{"formula": "gas-phase dissociative electron attachment e⁻ + SiEtF3 → SiEtF2 + F⁻", "xc": "PBE0-D3(BJ)//ωB97X-D3(BJ)", "remark": "not checked against measurements", "thermodynamic energy threshold E_thr at 0 K [eV]": 3.54}
{"formula": "gas-phase dissociative electron attachment e⁻ + InMeEt → InMe + C2H5⁻", "xc": "CCSD(T)//ωB97X-D3(BJ)", "remark": "not checked against measurements", "thermodynamic energy threshold E_thr at 0 K [eV]": 1.07}
{"formula": "the gas-phase dissociative ionization e⁻ + V(SH)2 → V(SH)⁺ + SH + 2 e⁻", "xc": "PBE0-D3(BJ)//ωB97X-D3(BJ)", "remark": "not checked against measurements", "thermodynamic energy threshold E_thr at 0 K [eV]": 10.41}
{"formula": "breakup of a free Ge(SiH3) molecule into atomic germanium and SiH3⁻ on electron capture", "xc": "r2SCAN-D4//ωB97X-D3(BJ)", "remark": "not checked against measurements; an atom's spin-orbit lowering may be too small", "thermodynamic energy threshold E_thr at 0 K [eV]": 1.03}
{"formula": "ion-pair production in the gas phase (e + FeH(CO) → Fe(CO)⁺ + H⁻ + e)", "xc": "ωB97M-V//ωB97X-D3(BJ)", "remark": "not checked against measurements; unsure, as CCSD(T) disagrees", "thermodynamic energy threshold E_thr at 0 K [eV]": 8.81}
{"formula": "the gas-phase dissociative electron attachment e⁻ + AlMe2(dmp) → AlMe2 + dmp⁻", "case": "dmp: 3-dimethylaminopropyl", "xc": "B2GP-PLYP-D3(BJ)//ωB97X-D3(BJ)", "remark": "not checked against measurements", "thermodynamic energy threshold E_thr at 0 K [eV]": 4.41}
{"formula": "gas-phase ion-pair formation e⁻ + Pt(CO)2(CNMe) → Pt(CO)2⁺ + CNMe⁻ (as loosely held pieces) + e⁻", "case": "CNMe: methyl isocyanide", "xc": "B2GP-PLYP-D3(BJ)//ωB97X-D3(BJ)", "remark": "not checked against measurements", "thermodynamic energy threshold E_thr at 0 K [eV]": 10.60}
{"formula": "the gas-phase dissociative ionization e⁻ + Mo(CO)4(OH2) → Mo(CO)4 + H2O⁺ + 2 e⁻", "xc": "PBE0-D3(BJ)//ωB97X-D3(BJ)", "remark": "not checked against measurements", "thermodynamic energy threshold E_thr at 0 K [eV]": 13.31}